First-principles data

## Hf2ZrTiO8 in I-4
revPBE results
remark: doubtful: it includes the strain energy of another functional's geometry
energy relative to the composition-weighted average of HfZrO₄ and HfTiO₄ in their I41/a forms: 3.594 meV per atom